compound; system; functional; remark; result
clean Ru(0001) surface; "C atom (bonded to 3 H and C; one of 6 alike) of intact adsorbed SiH2(NHtBu)2, adsorbed at a surface density of 0.63 × 10¹⁴ per cm²"; r2SCAN+rVV10; at best metastable, as a reacted form is lower; "r(C-H) 1.09 Å; bonded C–C distance 1.53 Å; height relative to the topmost heavy atom of the surface before adsorption 4.3 Å"
clean Al(111) surface; "C atom (in CH3; bonded to 3 H, and to Al of the surface) of the adsorbed product of the step AlMe3 → AlMe2* + Me*, adsorbed at a surface density of 0.91 × 10¹⁴ per cm²"; r2SCAN+rVV10; the product may have lower forms; "r(C-H) 1.09 Å; adsorbate–surface C–Al bond length 2.01 Å; height relative to the topmost heavy atom of the surface before adsorption 2.6 Å"
am-InGaZnO4 with a surface OH concentration of 6.9 per nm²; "C atom (in C2H5Ga; bonded to 3 H and C) of the adsorbed product of the step O-H* + O-GaEt2* → (O)2GaEt* + C2H6 (earlier: GaEt3 binds at O-H and loses Et as C2H6), adsorbed at a surface density of 0.86 × 10¹⁴ per cm²"; r2SCAN+rVV10; "one small patch, and a learned potential made the glass; the surface is metastable, as it has a lower form; the product may have lower forms"; "r(C-H) 1.09 Å; bonded C–C distance 1.53 Å; height relative to the topmost heavy atom of the surface before adsorption 1.2 Å"
amorphous SiO2 with 2.1 OSiMe3 and 2.1 OH per nm²; "surface C atom (bonded to 3 H, and to C of the adsorbate; 1.7 Å above the adsorbate-free surface's top heavy atom) beside reacted butanal (turned into C5H11O (with CH3 from the slab, on Si)), coverage 0.69 per nm²"; r2SCAN+rVV10; "one small patch, and a learned potential made the glass; the surface is metastable, as it has a lower form; other products may be lower"; "r(C-H) 1.09 Å; bond length from surface C to adsorbate C 1.52 Å"
clean Pd(111) surface; "C atom (in C5H5Mg; bonded to H, 2 C and Mg; one of 5 alike) of reacted MgCp2 (split into C5H5Mg (on Pd) and C5H5 (on Pd)), adsorbed at a surface density of 0.95 × 10¹⁴ per cm²"; r2SCAN+rVV10; other products may be lower; "r(C-H) 1.08 Å; bonded C–C distance 1.42 Å; r(C-Mg) 2.34 Å; height relative to the topmost heavy atom of the surface before adsorption 4.1 Å"
bare β-Ga2O3(010); C atom (bonded to 2 H, C and S) of intact adsorbed EtSH, coverage 0.73 per nm²; r2SCAN+rVV10; "the surface is metastable, as it has a lower form; at best metastable, as a reacted form is lower"; "r(C-H) 1.09 Å; bonded C–C distance 1.51 Å; r(C-S) 1.83 Å; height relative to the topmost heavy atom of the surface before adsorption 2.8 Å"
distorted, bare (100) slab of cubic TaN; "C atom (bonded to H and 2 C, and to Ta of the surface; one of 2 alike) of intact adsorbed thiophene, adsorbed at a surface density of 0.65 × 10¹⁴ per cm²"; r2SCAN+rVV10; "the thin slab distorts; the surface is metastable, as it has a lower form"; "r(C-H) 1.09 Å; shortest C–C bond length 1.36 Å; maximum C–C bond length 1.49 Å; adsorbate–surface C–Ta bond length 2.72 Å; height relative to the topmost heavy atom of the surface before adsorption 1.8 Å"
bare Si(111), with adatoms and rest atoms (2×2); C atom (bonded to 2 H, O and C) of intact adsorbed EtOH, adsorbed at a surface density of 0.65 × 10¹⁴ per cm²; r2SCAN+rVV10; the real surface's full reconstruction is left out; "r(C-H) 1.09 Å; r(C-O) 1.48 Å; bonded C–C distance 1.50 Å; height relative to the topmost heavy atom of the surface before adsorption 2.6 Å"
bare monoclinic HfO2(001); "C atom (bonded to 3 H and N; one of 2 alike) of intact adsorbed SiMe3(NMe2), coverage 0.95 per nm²"; r2SCAN+rVV10; "the surface is metastable, as it has a lower form; a bond of the surface opens"; "r(C-H) 1.09 Å; r(C-N) 1.49 Å; height relative to the topmost heavy atom of the surface before adsorption 2.3 Å"
bare wurtzite ZnO(10-10) surface; "C atom (in C5H7O2; bonded to H and 2 C) of reacted acetylacetone (enol) (split into C5H7O2 (on Zn) and H (on O)), adsorbed at a surface density of 0.75 × 10¹⁴ per cm²"; r2SCAN+rVV10; other products may be lower; "r(C-H) 1.08 Å; bonded C–C distance 1.40 Å; height relative to the topmost heavy atom of the surface before adsorption 3.0 Å"
clean Rh(111) surface; "C atom (bonded to H and 2 C, and to Rh of the surface; one of 4 alike) of intact adsorbed CpH, adsorbed at a surface density of 1.01 × 10¹⁴ per cm²"; r2SCAN+rVV10; -; "r(C-H) 1.09 Å; shortest C–C bond length 1.46 Å; maximum C–C bond length 1.49 Å; adsorbate–surface C–Rh bond length 2.13 Å; height relative to the topmost heavy atom of the surface before adsorption 2.1 Å"
Al2O3(1-102) (α phase, clean surface); "C atom (bonded to H and 2 C; one of 3 alike) of intact adsorbed pyridine, adsorbed at a surface density of 0.82 × 10¹⁴ per cm²"; r2SCAN+rVV10; -; "r(C-H) 1.08 Å; shortest C–C bond length 1.38 Å; maximum C–C bond length 1.39 Å; height relative to the topmost heavy atom of the surface before adsorption 3.5 Å"